DFT results

r²SCAN+rVV10 run on R-3m KBiS2(10-14) on P-4m2 AlInP2(100) [zincblende (110)] finished: work of separation = 0.84 J/m², shortest distance across = 2.31 Å, interface dipole = -1.76 eV
r²SCAN+rVV10 run on germanium (111) (Fd3̄m) grown on hafnium oxide (111) (Fm3̄m) finished: work of separation = 0.93 J/m², shortest distance across = 1.87 Å, interface dipole = 0.02 eV
r²SCAN+rVV10 run on F-43m AlP(110) on C2/c Ta2O5(100) finished: work of separation = 0.69 J/m², shortest distance across = 1.74 Å, interface dipole = -0.21 eV
r²SCAN+rVV10 run on P6/mmm YGa2(10-11) on Pm-3m HfRu(110) finished: work of separation = 3.05 J/m², shortest distance across = 2.54 Å, contact potential = -0.31 eV
r²SCAN+rVV10 run on tantalum nitride (101̄0) (P6̄m2) grown on lithium niobate (112̄0) (R3c) (remark: this method failed a lab check: work of separation) finished: work of separation = 1.88 J/m²
r²SCAN+rVV10 run on potassium zinc fluoride (100) (Pm3̄m) grown on bismuth oxyselenide (103) (I4/mmm) finished: work of separation = 0.95 J/m², shortest distance across = 2.02 Å, interface dipole = 1.03 eV
r²SCAN+rVV10 run on copper gallium telluride (110) (I4̄2d) grown on LiAlSi (110) (F4̄3m) finished: work of separation = 1.47 J/m², shortest distance across = 2.31 Å, interface dipole = 0.49 eV
r²SCAN+rVV10 run on rhodium (111) (Fm3̄m) grown on Si₂CN₄ (100) (Aea2) (remark: this method failed a lab check: work of separation) finished: work of separation = 1.95 J/m²
r²SCAN+rVV10 run on Y₂BiO₂ (103) (I4/mmm) grown on thorium (111) (Fm3̄m) finished: work of separation = 1.47 J/m², shortest distance across = 2.22 Å, contact potential = -0.02 eV
r²SCAN+rVV10 run on tin (100) (I4₁/amd) grown on AlInN₂ (100) (Pmc2₁) [wurtzite (11-20)] (remark: this method failed a lab check: work of separation) finished: work of separation = 1.43 J/m²
r²SCAN+rVV10 run on manganese antimonide (101̄0) (P6₃/mmc) grown on YMg (100) (Pm3̄m) finished: work of separation = 2.30 J/m², shortest distance across = 2.88 Å, contact potential = 1.65 eV
r²SCAN+rVV10 run on W(110) on TiN(110) (rock salt structure) finished: work of separation = 3.93 J/m², work of adhesion (at most twice the metal's surface energy) = 3.93 J/m², contact angle = 90 degrees, spacing = 1.79 Å
r²SCAN+rVV10 run on CoGa (110) (Pm3̄m) grown on vanadium monoboride (010) (Cmcm) finished: work of separation = 4.36 J/m², shortest distance across = 2.09 Å, contact potential = 1.04 eV
r²SCAN+rVV10 run on tantalum hemicarbide (0001) (P3̄m1) grown on tungsten disilicide (001) (I4/mmm) finished: work of separation = 4.96 J/m², shortest distance across = 2.40 Å, contact potential = 0.43 eV
r²SCAN+rVV10 run on nickel monoboride (010) (Cmcm) grown on vanadium aluminum carbide (0001) (P6₃/mmc) finished: work of separation = 4.46 J/m², shortest distance across = 2.15 Å, contact potential = 0.25 eV
r²SCAN+rVV10 run on F-43m ZnSe(110) on Cmce KO(110) finished: work of separation = 0.47 J/m², shortest distance across = 1.98 Å, interface dipole = 2.02 eV
r²SCAN+rVV10 run on Pm-3m LaAlO3(110) on Pnma Sb2S3(101) finished: work of separation = 0.65 J/m², shortest distance across = 2.09 Å, interface dipole = -0.61 eV
r²SCAN+rVV10 run on lanthanum aluminate (112̄0) (rhombohedral perovskite structure)–rhodium (001) interface (remark: this method failed a lab check: a work of adhesion's change between two substrates) finished: work of separation = 1.72 J/m², work of adhesion (at most twice the metal's surface energy) = 1.72 J/m², contact angle = 116 degrees
r²SCAN+rVV10 run on magnesium tungstate (010) (P2/c) grown on tellurium dioxide (101) (P4₁2₁2) finished: work of separation = 0.66 J/m², shortest distance across = 2.18 Å, interface dipole = 0.45 eV
r²SCAN+rVV10 run on P31c Si3N4(10-10) on P-3m1 CaZn2As2(10-11) finished: work of separation = 1.54 J/m², shortest distance across = 2.28 Å, interface dipole = -0.20 eV
r²SCAN+rVV10 run on ScPd₃ (100) (Pm3̄m) grown on manganese telluride (101̄2) (P6₃/mmc) (remark: this method failed a lab check: work of separation) finished: work of separation = 2.19 J/m²
r²SCAN+rVV10 run on LaPb₃ (110) (Pm3̄m) grown on lanthanum oxyorthosilicate (100) (P2₁/c) (remark: this method failed a lab check: work of separation) finished: work of separation = 0.89 J/m²
r²SCAN+rVV10 run on barium fluoride (110) (Fm3̄m) grown on aluminum niobate (110) (C2/m) finished: work of separation = 1.00 J/m², shortest distance across = 1.82 Å, interface dipole = -2.44 eV
r²SCAN+rVV10 run on P63/mmc Cr2AlC(10-10) on P-4m2 AlGaAs2(100) [zincblende (110)] (remark: this method failed a lab check: work of separation) finished: work of separation = 1.05 J/m²